## Ba2PCl (space group R-3m), selenium replacing chlorine (Se_Cl), site fraction 1/7
PET-OMat-S (machine-learned potential) results
substitution energy: 1.2 eV

## CoNiSi4(101) surface (space group P4/mmm), 12.3 Å thick film
MACE-MPA-0 (machine-learned potential) results
E_surf: 1.3 J/m²

## ordered Sr0.5Ca0.5F2 (space group P4/mmm), neutral strontium monovacancy (V_Sr), 48-atom supercell
PW91 results
total magnetization of the cell: 2 μB
largest on-site spin moment: 0.174 μB

## CsK2RbN2O16Br2 (space group C222)
MACE-MPA-0 (machine-learned potential) results
max. Γ phonon freq. (computed cell): 855.7 cm⁻¹

## Ti2Ru2IrRhAl2 (space group I4mm), Ni substituting for Ir, 1 in 4
LDA results
density of states within about 0.4 eV of the Fermi energy: 0.366 states/eV per atom

## NiIrSi2 (space group Pmn2_1)
PBEsol results
volume per atom: 13 Å3/atom

## ordered Ga0.5Al0.5P (space group R3m), germanium replacing phosphorus (Ge_P) (next to 1 Al and 3 Ga), site fraction 1/14
PET-OMat-S (machine-learned potential) results
substitution energy: 1.7 eV

## IrGe (space group Pnma), (010) surface, 3.6 Å film
r2SCAN results
computed E_gap: 0.0 eV
expt.: bulk IrGe (B13, MnP type, Pnma): band gap = 0 eV (a metal, no gap)

## MgHg2Te3 (space group I-4m2), (100) surface, 6.9 Å film
PBEsol results
E_surf: 0.3 J/m²

## CuAl3(010) surface (space group C2/m), 5.6 Å thick film
PBEsol results
E_surf: 1.2 J/m²

## YSc2In2N5 (space group C2/m), (100) surface, 9.4 Å film
HSEsol results
computed E_gap: 0.0 eV

## WO2, phosphorus replacing oxygen (P_O) in a sheet, P doping level: 4.17%
HSE06 results
computed width of the largest electronic gap close to EF: 1.503 eV
computed gap between the highest occupied and lowest unoccupied levels: 0.000 eV

## CaCoNiP2 (space group I-4m2), (100) surface, 3.8 Å film
PET-OMat-S (machine-learned potential) results
E_surf: 1.1 J/m²

## YAl4N5 (space group C2/m), (100) surface, 13.0 Å film
PBEsol results
E_surf: 2.6 J/m²

## PdNi(10-10) surface (space group R-3m), 5.4 Å thick film
LDA results
density of states within about 0.2 eV of the Fermi energy: 1.776 states/eV per atom
spin polarisation of the electronic states near the Fermi level: -74.56 %
largest on-site spin moment: 0.890 μB

## TiN(110) surface, 17.8 Å thick film
PBE results
remark: doubtful: it includes the strain energy of another functional's geometry
E_surf: 2.7 J/m²